DFT-r2SCAN gives an Au dopant on a Si site in chalcopyrite zinc silicon arsenide [I-42d, no. 122] (1 in 10) a lattice constant a of 5.582 Å, a lattice constant c of 11.11 Å, a mean distance from the doped site to its 4 nearest neighbours of 2.495 Å and a change in volume per atom of 0.788 %.
MACE-MPA-0 (machine-learned potential) gives BeZn2STe2 [P63mc] an energy of formation of -0.53 eV per atom.
SCAN+rVV10 predicts that MgY2Sc (110) [P4mm, no. 99] (14.9 Å film) has a density of states within about 0.2 eV of the Fermi level of 1.562 states/eV per atom.
r2SCAN+rVV10 predicts that VRu2Ni [P4/mmm, no. 123] has a calculated band gap of 0.00 eV.
PET-MAD-S 1.6 (machine-learned potential) gives Au3CuIn [P21/c, no. 14] an energy of formation of -0.09 eV per atom.
DFT-r2SCAN predicts that As substituting for O (4-fold site) in hexagonal InGaO3 [P63/mmc] (1 in 18) has a net spin moment of the cell of 1 μB and a largest spin moment on one atom of 0.318 μB.
mBEEF predicts that Cu2TeCl6 [R-3, no. 148] (remark: doubtful: it includes the strain energy of another functional's geometry) has an energy of formation of -0.66 eV per atom.
rev-vdW-DF2 predicts that WMo2STe3Se2 [Cm, no. 8] has an energy of formation of -0.46 eV per atom.
DFT-HSE06 gives SnZn3S4 [P-43m] a calculated band gap of 1.13 eV.
WC predicts that Ta4PtNi [P4/mcc, no. 124] (remark: doubtful: it includes the strain energy of another functional's geometry) has an energy of formation of -0.31 eV per atom.
DFT-HSE06 gives neutral Zn on the N site in AcZn2VN4 [I-42m, no. 121] (32-atom cell) (remark: doubtful) a calculated widest gap near the Fermi level of 0.597 eV.
optB88-vdW gives NbPtSi (110) [Pnma, no. 62] (9.8 Å film) (remark: doubtful: it includes the strain energy of another functional's geometry) a surface energy of 2.37 J/m².
GAM predicts that a Pb dopant on an Al site (next to 2 N) in Ga3Al2N2As3 [Cm, no. 8] (1 in 8) (remark: doubtful: it includes the strain energy of another functional's geometry) has a substitution energy of 0.65 eV.
PET-MAD-S 1.6 (machine-learned potential) predicts that Al substituting for In in PdNi4In [F-43m] (1 in 4) has a substitution energy of -0.54 eV.
DFT-PBEsol gives a (010) film of Pt5Ni (about 12 Å thick, with Cu for the outermost Pt) (remark: doubtful) a density of states within about 0.2 eV of the Fermi level of 1.264 states/eV per atom.
DFT (LDA) predicts that neutral Y on the Sn site in YAl4Sn [F-43m, no. 216] (48-atom cell, from the pure elements) (remark: doubtful: it includes the strain energy of another functional's geometry) has a defect formation energy of -2.17 eV.
SevenNet-l3i5+D3(BJ) (machine-learned potential) predicts that lutetium scandate [P63/mmc, no. 194] has an elastic constant C44 of 80.06 GPa, a Poisson's ratio (Hill average) of 0.313, a longitudinal speed of sound in a polycrystal of 6.139 km/s, a transverse speed of sound in a polycrystal of 3.204 km/s and an elastic Debye temperature of 453.5 K.
revTPSS predicts that neutral interstitial Ge in SnGeSi4 [P-3m1, no. 164] (36-atom cell, from the pure elements) (remark: doubtful: it includes the strain energy of another functional's geometry) has a defect formation energy of 2.27 eV.
DFT-PBEsol gives Zr6N5 (110) [C2/m, no. 12] (4.6 Å film) a density of states within about 0.2 eV of the Fermi level of 0.701 states/eV per atom.
DFT-PBEsol predicts that SrAg5Se4 [Immm] (remark: without LO-TO splitting) has a top optical phonon of 174 cm⁻¹.
DFT-HSE06 gives Mo substituting for Ta in TiSi3TaC5 [P3m1] (1 in 4) a density of states within about 0.4 eV of the Fermi level of 0.135 states/eV per atom.
DFT-r2SCAN gives Y substituting for Ca (site 1 of 2) in Ca2InGaN2 [P4mm] (1 in 8) a substitution energy of -1.64 eV.
DFT-HSE06 gives IrRh8 [I4/mmm, no. 139] a density of states within about 0.4 eV of the Fermi level of 0.924 states/eV per atom.
DFT-PBEsol predicts that Mg3Sc3CuGe2 [P-62m] has a volume of 18.6 Å³ per atom.